Calculated properties

| Formula | Case | Theory | Remark | Tensile (+) or compressive (−) surface stress along the cell's 5.09 Å axis [N/m] | Tension-positive surface stress at right angles to the cell's 5.09 Å side [N/m] | Shear surface stress abs(f$_{12}$) (axis 1 along the 5.09 Å lattice vector) [N/m] |
|---|---|---|---|---|---|---|
| free-standing (010) slab of monoclinic (P21/c) HfO$_{2}$ with 5 cation layers | bare surfaces | r2SCAN+rVV10 | not checked against measurements | 0.38 | 5.28 | 0.26 |